First-principles data

Task: estimate the LAK result for CsCl-type LiTl (relaxed using the r2SCAN functional).
Answer: ballistic conductance per area (across the (001) plane) 0.787 ×10¹⁵ S/m², ballistic conductance per area (across the (110) plane) 0.877 ×10¹⁵ S/m² and ballistic conductance per area (across the (111) plane) 0.937 ×10¹⁵ S/m²

Q: What does TASK give for CrB-type ZrAl (remark: not checked against measurements)?
A: The ballistic conductance per area (across the (001) plane) is 0.405 ×10¹⁵ S/m², the ballistic conductance per area (across the (100) plane) is 0.808 ×10¹⁵ S/m², the ballistic conductance per area (across the (010) plane) is 0.398 ×10¹⁵ S/m², the ballistic conductance per area (across the (110) plane) is 0.783 ×10¹⁵ S/m², the ballistic conductance per area (across the (101) plane) is 0.707 ×10¹⁵ S/m² and the ballistic conductance per area (across the (011) plane) is 0.405 ×10¹⁵ S/m².

Task: estimate the PBEsol result for the zirconium cobalt boride ZrCo3B2 (space group P6/mmm, hexagonal) (relaxed using the r2SCAN functional) (remark: the lattice has imaginary phonons at 295 K in one or more functionals).
Answer: ballistic conductance per area (across the (0001) plane) 1.22 ×10¹⁵ S/m², ballistic conductance per area (across the (10-10) plane) 0.422 ×10¹⁵ S/m², ballistic conductance per area (across the (11-20) plane) 0.415 ×10¹⁵ S/m² and ballistic conductance per area (across the (10-11) plane) 1.04 ×10¹⁵ S/m²

Q: What does r2SCAN give for the hafnium ruthenium silicide HfRuSi (space group Ima2, orthorhombic) (at the r2SCAN equilibrium geometry, lattice constants ordered c < a < b)?
A: The ballistic conductance per area (across the (111) plane) is 0.279 ×10¹⁵ S/m².